{"compound": "Ge2Bi2Te5", "space_group": "No. 160", "system": "under uniaxial strain of -1.5% in the [1-100] direction, other dimensions fixed", "method": "rev-vdW-DF2", "mean distance to the nearest neighbour [Å]": 2.973, "shortest distance from Bi to its first shell of neighbours [Å]": 3.042, "longest distance from Bi to its first shell of neighbours [Å]": 3.283}
{"compound": "ordered W0.5Mo0.5Te2", "system": "two-dimensional (2D) nanosheet, biaxially strained in plane by +0.8%", "method": "DFT (PBEsol)", "mean distance to the nearest neighbour [Å]": 2.711, "height between the outermost atoms [Å]": 3.591, "shortest distance from Te to its first shell of neighbours [Å]": 2.710, "longest distance from Te to its first shell of neighbours [Å]": 2.715}
{"compound": "Mn3SnC", "space_group": "Pm-3m", "system": "+2% biaxial strain in the (001) plane, other dimensions held", "method": "DFT (PBE)", "mean distance to the nearest neighbour [Å]": 2.130, "shortest distance from Mn to its first shell of neighbours [Å]": 1.948, "longest distance from Mn to its first shell of neighbours [Å]": 1.986}
{"compound": "ordered ZrS0.25Se1.75", "system": "two-dimensional (2D) nanosheet", "method": "DFT (PBE)", "mean distance to the nearest neighbour [Å]": 2.667, "height between the outermost atoms [Å]": 3.228, "lattice constant a [Å]": 3.787, "lattice constant b [Å]": 13.10, "mean distance from the Zr site to its 6 nearest neighbours [Å]": 2.688}